First-principles data

formula, symmetry, case, theory, remark, result
ScMoO2, P-1, -, r²SCAN, -, magnetic moment 0.00 Bohr magnetons per atom
HfW4O12, P-1, -, r2SCAN+U, -, energetic preference for ferromagnetism over the lowest-lying alternative ordering -13 meV per magnetic atom
CuAt, F-43m, -, r²SCAN, -, volumetric mass density 7.50 g cm⁻³; decomposition energy (negative if stable) 62 meV per atom
ordered Cd0.5Zn1.5AsI, C2, shells: As 4p I 5p, PBEsol-1/2 on As 4p and I 5p, -, difference between the direct and fundamental band gaps (PBEsol-1/2 on As 4p and I 5p) 0.00 eV
Nb3Fe8Zn, P3m1, -, r²SCAN, -, max. atomic moment 3.19 μB; magnetic polarization J 0.00 T; abs(P(EF)) 0.00 %; energetic preference for ferromagnetism over the lowest-lying alternative ordering -43 meV per magnetic atom
Hf2VN4, P63/mmc, -, r²SCAN, the magnetic order is undecided, magnetic moment 0.14 Bohr magnetons per atom
MgTi3O4, P-1, -, r2SCAN+U, -, max. atomic moment 0.78 μB; magnetic polarization J 0.00 T
HoCCl6, P-1, -, r2SCAN+rVV10, -, volumetric mass density 3.32 g cm⁻³; decomposition energy (negative if stable) 12 meV per atom
ordered MnSn0.5Si0.5O3, Cmmm, -, r2SCAN+U+rVV10, -, magnetic moment 0.00 Bohr magnetons per atom
Co2Be, I4/mcm, (332) slab, r²SCAN, -, work function 4.55 eV
Zn3Sb2As4, P21/c, -, r2SCAN+rVV10, -, calculated lowest direct bandgap 0.46 eV
V3AlBi, P21/m, -, r2SCAN+rVV10, -, E_f -0.13 eV per atom
Ti2Ta2N3, R-3m, -, r²SCAN, -, atomic volume 11.2 Å^3/atom
rhombohedral silver fulminate (AgCNO), -, -, r2SCAN+rVV10, -, E_f 0.37 eV per atom
Ca2Mg4NiSe7, R-3m, -, r²SCAN, -, spin-spiral energy gain over the lowest collinear state 0.8 meV per magnetic atom; spin-spiral twist rate q 232 ° per nm; modulation period of the spiral spin structure 15 Å; angle away from parallel or antiparallel alignment for the spiral's nearest rotating spins 79 deg
Li3InP2, I-42d, -, r²SCAN, -, volumetric mass density 3.03 g cm⁻³; decomposition energy (negative if stable) -54 meV per atom; cohesive energy 3.03 eV per atom